DFT results

Rb₃SrB₂O₆ [P-3m1] was studied in DFT (r2SCAN), where its permittivity at 633 nm (ε1) equals 2.0 and its permittivity at 633 nm (ε2) equals 0.01.
Within r2SCAN+rVV10, Sn₄Sb₃ [R-3m] is found to have a permittivity at 633 nm (ε1) of -36 and a permittivity at 633 nm (ε2) of 30.
Within r2SCAN+rVV10, Hg₂GePo₄ [I-4] is found to have a permittivity at 633 nm (ε1) of 11 and a permittivity at 633 nm (ε2) of 17.
Within DFT (r2SCAN), Ni2Cu3Zn3 [Pmmm] is found to have a permittivity at 633 nm (ε1) of -5.2 and a permittivity at 633 nm (ε2) of 20.
IrZn3 [I4/mmm] was studied in DFT (r2SCAN), where its permittivity at 633 nm (ε1) equals -3.1 and its permittivity at 633 nm (ε2) equals 15.
CuBaS₃ [P2₁] was studied in r2SCAN+rVV10, where its permittivity at 633 nm (ε1) equals 4.3 and its permittivity at 633 nm (ε2) equals 1.7.
Within DFT (r2SCAN), Sn₂Pd₄Sr [P4₂/mnm] is found to have a permittivity at 633 nm (ε1) of -8.0 and a permittivity at 633 nm (ε2) of 13.
Zn₂Pt₉Mg [P4/mmm] was studied in DFT (r2SCAN), where its permittivity at 633 nm (ε1) equals -6.8 and its permittivity at 633 nm (ε2) equals 26.
Ni3Ga7 [Im-3m] was studied in DFT (r2SCAN), where its permittivity at 633 nm (ε1) equals 3.2 and its permittivity at 633 nm (ε2) equals 29.
Within DFT (r2SCAN), Y4GeSiS2 [I-4m2] is found to have a permittivity at 633 nm (ε1) of 3.7 and a permittivity at 633 nm (ε2) of 9.9.
Within DFT (r2SCAN), Al₄PtCa₂Ge₂ [I4/mmm] is found to have a permittivity at 633 nm (ε1) of 19 and a permittivity at 633 nm (ε2) of 14.
Within DFT (r2SCAN), Rh₄SiP [R-3m] is found to have a permittivity at 633 nm (ε1) of -2.9 and a permittivity at 633 nm (ε2) of 9.8.
OsMo₂Ta₆ [C2/m] was studied in DFT (r2SCAN), where its permittivity at 633 nm (ε1) equals 4.0 and its permittivity at 633 nm (ε2) equals 27.
Within DFT (r2SCAN), Pt₄Zr [Imma] is found to have a permittivity at 633 nm (ε1) of 3.3 and a permittivity at 633 nm (ε2) of 32.
Within DFT (r2SCAN), Ba2Ru3B5 [C2] is found to have a permittivity at 633 nm (ε1) of 8.5 and a permittivity at 633 nm (ε2) of 14.
Pd6PtBi2 [C2/m] was studied in DFT (r2SCAN), where its permittivity at 633 nm (ε1) equals -6.5 and its permittivity at 633 nm (ε2) equals 22.
Within DFT (r2SCAN), Ag₃MgCa₂ [P6₃/mmc] is found to have a permittivity at 633 nm (ε1) of -15 and a permittivity at 633 nm (ε2) of 5.7.
Mg₂BaSi₂ [P2₁/m] was studied in DFT (r2SCAN), where its permittivity at 633 nm (ε1) equals 15 and its permittivity at 633 nm (ε2) equals 16.
Zn₁₆MgCa₂ [R3m] was studied in DFT (r2SCAN), where its permittivity at 633 nm (ε1) equals -12 and its permittivity at 633 nm (ε2) equals 31.
Within DFT (r2SCAN), LaIn2Sn [P4/mmm] is found to have a permittivity at 633 nm (ε1) of -17 and a permittivity at 633 nm (ε2) of 21.
GaFe₇N₂ [Fm-3m] was studied in DFT (r2SCAN), where its permittivity at 633 nm (ε1) equals 2.5 and its permittivity at 633 nm (ε2) equals 15.
IrNi₂Hf [P4/mmm] was studied in DFT (r2SCAN), where its permittivity at 633 nm (ε1) equals 18 and its permittivity at 633 nm (ε2) equals 30.
Within DFT (r2SCAN), La2GaSi3 [Pmm2] is found to have a permittivity at 633 nm (ε1) of -7.2 and a permittivity at 633 nm (ε2) of 13.
Within DFT (r2SCAN), La₂SiN₃ [Cmce] is found to have a permittivity at 633 nm (ε1) of 2.1 and a permittivity at 633 nm (ε2) of 1.7.
Within DFT (r2SCAN), In₆PdCa [P4/mmm] is found to have a permittivity at 633 nm (ε1) of -7.9 and a permittivity at 633 nm (ε2) of 34.
Sr2ZnIn [Fm-3m] was studied in DFT (r2SCAN), where its permittivity at 633 nm (ε1) equals -4.3 and its permittivity at 633 nm (ε2) equals 15.
Within DFT (r2SCAN), In₄Mg [I4/m] is found to have a permittivity at 633 nm (ε1) of -42 and a permittivity at 633 nm (ε2) of 15.
YSi2 [P6/mmm] was studied in DFT (r2SCAN), where its permittivity at 633 nm (ε1) equals -19 and its permittivity at 633 nm (ε2) equals 23.
Within DFT (r2SCAN), InNiMg₂ [P4/mmm] is found to have a permittivity at 633 nm (ε1) of -14 and a permittivity at 633 nm (ε2) of 19.
Within DFT (r2SCAN), ordered Sr₀.₅Ca₀.₅Y [P4mm] is found to have a permittivity at 633 nm (ε1) of -8.1 and a permittivity at 633 nm (ε2) of 12.
Within DFT (r2SCAN), ZnAg₃Na₂ [R-3m] is found to have a permittivity at 633 nm (ε1) of -19 and a permittivity at 633 nm (ε2) of 8.1.
Within DFT (r2SCAN), Sn₃Ru₂Ti₃ [P-62m] is found to have a permittivity at 633 nm (ε1) of 5.5 and a permittivity at 633 nm (ε2) of 30.